According to DFT-r2SCAN, CaBi(BO3)2 (R-3) has a nearest-neighbour bond length d(B–O) of 1.38 Å, a nearest-neighbour bond length d(Bi–O) of 2.26 Å and a nearest-neighbour bond length d(Ca–O) of 2.36 Å.

At the DFT-r2SCAN level, 193Ir Mössbauer spectroscopy of Zr₂IrZn (Amm2) shows an electric quadrupole splitting at the iridium nucleus of 3.86 mm/s, a principal component of the electric field gradient at the iridium site of 24.1 ×10²¹ V/m² and an electric field gradient asymmetry η at the iridium nucleus of 0.48.

At the DFT-r2SCAN level, 197Au Mössbauer spectroscopy of Sr₂Cu₃AuGe₄ (P-4m2) shows an electric quadrupole splitting at the gold nucleus of -0.13 mm/s, a principal component of the electric field gradient at the gold site of -1.21 ×10²¹ V/m² and an electric field gradient asymmetry η at the gold nucleus of 0.00.

According to r2SCAN+rVV10, MoP₂(010) [Cmc2₁] on top of W₂C(010) [Pbcn] has an ideal work of separation (W_sep) of 3.09 J/m2, a shortest interfacial contact distance of 2.33 Å and a contact potential difference of 0.48 eV.

At the r2SCAN+rVV10 level, GeO₂(10-11) [P3₁21] on top of Sc₂Te₃(001) [Fddd] shows an ideal work of separation (W_sep) of 0.86 J/m2 and an interface dipole potential step ΔV of 0.34 eV.

At the DFT-r2SCAN level, a neutral Ge vacancy in Nd2GeO5 (P21/c) (Ge-rich) shows a defect formation enthalpy ΔH_f of 8.07 eV.

At the r2SCAN + SOC level, FePd₂Ag (P4/mmm) shows a Fe orbital moment for magnetization along the c axis of 0.055 μ_B and an orbital moment of Fe for a-axis magnetisation of 0.045 μ_B.

According to DFT-r2SCAN, Zr₃Ir₂PdAl₃ (P-62m) has a principal component of the electric field gradient at the iridium site of 44.7 ×10²¹ V/m² and an electric field gradient asymmetry η at the iridium nucleus of 0.00.

According to r2SCAN with hybrid band edges, amorphous AlN on Ga2AsP (remark: a learned potential made the glass; this method failed its lab check) has a ΔE_c (insulator relative to the semiconductor) of 0.489 eV.

According to DFT-r2SCAN, Li4Y3NpSe8 (R-3m) has a bandgap calculated with spin–orbit coupling (SOC) of 0.75 eV.

At the DFT-r2SCAN level, LiAgNp₂O₂Te₂ (P-4m2) shows an E above hull of 13 meV/atom.

At the DFT-r2SCAN level, Ba₂CeNpO₆ (Fm-3m) shows an E_coh per atom of 6.34 eV/atom and a volumetric mass density of 7.10 g/cm3.

According to r2SCAN+rVV10, SrCuBiSb (P4/nmm) has a T_vis of a 10 nm film of 59 %.

According to DFT-r2SCAN, Pt₅AuZn₆ (Cmmm) has a principal component of the electric field gradient at the gold site of 22.0 ×10²¹ V/m², an electric field gradient asymmetry η at the gold nucleus of 0.09, a magnitude of the Au quadrupole coupling constant of 292 MHz and a highest NQR transition frequency for Au of 146 MHz.

At the r2SCAN + SOC level, NbVPt₂ (Cmmm) shows a V orbital moment for magnetization along [1 0.52 0] of 0.014 μ_B and a V orbital moment for magnetization along [1 −0.93 0] of -0.003 μ_B.

At the r2SCAN + SOC level, MnInAlS₄ (Imma) shows a Mn orbital moment for magnetization along the c axis of 0.005 μ_B and a m_orb(Mn) for M ∥ b of 0.004 μ_B.

According to DFT-r2SCAN, AuHfN (I4/mmm) has a magnitude of the Hf quadrupole coupling constant of 1871 MHz and a highest NQR transition frequency for Hf of 401 MHz.

At the r2SCAN+U level, a randomly substituted solid solution of Mg₀.₇₅Ni₁.₂₅V₂O₇ (P2₁/c) shows a ΔH_mix/[x(1 − x)] of 0.001 eV per shared site and a spin magnetisation per atom of 0.00 μB/atom.

According to DFT-r2SCAN, 193Ir Mössbauer spectroscopy of MoNi₂Ir (I-4m2) has an electric quadrupole splitting at the iridium nucleus of -0.71 mm/s, a principal component of the electric field gradient at the iridium site of -4.63 ×10²¹ V/m² and an electric field gradient asymmetry η at the iridium nucleus of 0.00.

According to r2SCAN+U+rVV10 shifted to the HSE06 gap, Rb₂InCrBr₆ (Fm-3m) has an α_dir(589 nm) of 40 per μm.

At the DFT-r2SCAN level, 193Ir Mössbauer spectroscopy of FeIrZn (Cmcm) shows an electric quadrupole splitting at the iridium nucleus of -1.37 mm/s, a principal component of the electric field gradient at the iridium site of -8.40 ×10²¹ V/m² and an electric field gradient asymmetry η at the iridium nucleus of 0.60.

At the r2SCAN+rVV10 level, SiH (P-3m1) (at 300 K) shows a lattice thermal conductivity at a grain size of 100 nm of 8.8 W/m·K and an anharmonic linewidth/frequency (heat-capacity-weighted, %) of 0.96.

At the r2SCAN+rVV10 level, C₃H₈Cl₅N₂NaO₂Os (P-1) shows a principal component of the electric field gradient at the osmium site of 42.4 ×10²¹ V/m² and an electric field gradient asymmetry η at the osmium nucleus of 0.33.

According to r2SCAN+rVV10 with HSE06 band edges, the Mn_{Sr} defect in Ba₃Sr₃Sb₂N₂ (P6₃/mmc) (in the growth that favours it most) (remark: further charges may be stable) has a midgap formation energy of 0.90 eV.

According to DD-RSH-CAM, the Si_{B} defect in Tl₃BSe₃ (P2₁/m) (remark: further charges may be stable) has a transition level ε(+/−) measured from the VBM of 0.81 eV and a transition level ε(+/−) measured down from the CBM of 0.50 eV.

According to DFT-r2SCAN, Ba₃Rh(CN)₃ (P6₃/m) (at 300 K) has a 50% thermal conductivity accumulation frequency at 100 nm grain size of 51 cm^-1.

At the r2SCAN+rVV10 level, La3AlO (Cmcm) shows a nearest-neighbour bond length d(La–O) of 2.58 Å and a nearest-neighbour bond length d(La–Al) of 3.22 Å.

At the DFT-r2SCAN level, TmAu (Cmcm) shows a principal component of the electric field gradient at the gold site of 22.3 ×10²¹ V/m², an electric field gradient asymmetry η at the gold nucleus of 0.15, a magnitude of the Au quadrupole coupling constant of 295 MHz and a highest NQR transition frequency for Au of 148 MHz.

According to r2SCAN + SOC, holes in LaAuSb2 (P4/nmm) (remark: The undoped crystal's own electrons and holes change the coefficient by 10 μV/K or more up to 10²¹ per cm³ at 300 K, up to 10²¹ at 600 K and up to 10²¹ at 900 K, and the second set's often at heavier doping and lower temperature too. Those values, of which some even have their sign reversed, hang on the overlap, and on giving electrons and holes the same relaxation time. r2SCAN can close a real gap. HSE06 gives these bands no gap) has a thermoelectric power (TEP) at 900 K with doping of 1e+20 per cubic centimetre of -25 uV/K.

According to DFT-r2SCAN, Cr₃Nb₆O₁₁ (P-3m1) has a Curie point of 121 K, a T_MFA of 174 K, a paramagnetic Curie–Weiss temperature of -45 K, an energy width of the spin-wave spectrum of 33 meV, a spin-wave stiffness of 159 meV Å² and an exchange stiffness constant of 1.3 pJ/m.

At the r2SCAN+rVV10 level, Sr₄ZnN (C2/m) shows a plasma energy of 1.18 eV, an rms Fermi velocity ⟨v_F²⟩^(1/2) of 2.03 ×10⁵ m/s, a ρ_0 × λ of 77.0 ×10⁻¹⁶ Ω m², a minimum plasma frequency of 0.89 eV, a largest principal plasma frequency of 1.38 eV and a figure of merit ρλ along the optimal transport axis of 52.4 ×10⁻¹⁶ Ω m².

According to DFT-r2SCAN, LaIr₃Ge₂ (P6/mmm) has a principal component of the electric field gradient at the iridium site of -9.03 ×10²¹ V/m² and an electric field gradient asymmetry η at the iridium nucleus of 0.89.